Calculated properties

formula	case	method	remark	result
clean (111) surface of copper	N atom (in NO2; bonded to 2 O) of reacted HNO3 (split into NO2 (on Cu) and OH (on Cu)), coverage = 1.14/nm2	r2SCAN on r2SCAN+rVV10 geometries	other products may be lower	ground-state q_Bader(N) 0.62 e; final-state Bader charge of N, including the core-hole charge 0.05 e; increase in the adsorbate's Bader electron population with the core hole (an overestimate of the charge transfer) 1.04
4H-SiC slab with a bare (11-20) face	C atom (bonded to 2 H, O and C) of intact adsorbed EtOH, coverage = 0.93/nm2	PBEsol ΔSCF on r2SCAN+rVV10 geometries	not checked against measurements; at best metastable, as a reacted form is lower; less sure, as electrons probably drifted into a level that the hole pulls down	C 1s XPS binding-energy shift from gaseous ethanol C bonded to 2 H, O and C -0.19 eV
clean anatase TiO2(101)	Cl atom (bonded to Si; one of 5 alike) of intact adsorbed Si2Cl6, coverage = 0.86/nm2	PBEsol ΔSCF on r2SCAN+rVV10 geometries	its lab check passed, but had no case like this; at best metastable, as a reacted form is lower	BE(Cl 2p3/2) relative to E_vac of the surface prior to adsorption (single-line experimental calibration) 205.77 eV
the gas-phase dissociative ionization e⁻ + Co(SiH3)(CO)3 → Co(CO)3⁺ + SiH3 + 2 e⁻	-	CCSD(T)//ωB97X-D3(BJ)	not checked against measurements; a large triples correction	Eth (thermochemical, 0 K) 10.00 eV